Calculated properties

| Crystal | System | Theory | Nearest-neighbor Ag-Rh distance (shortest) [Å] | net Bader charge of the Ag solute atom [e] | Dilation normal to the GB plane relative to the clean GB [Å] |
|---|---|---|---|---|---|
| Ag at the Σ3 (112)[1-10] symmetric tilt grain boundary in fcc Rh | substituting for Rh, 2.83 solute atoms per nm² | r2SCAN | 2.68 | 0.10 | 0.06 |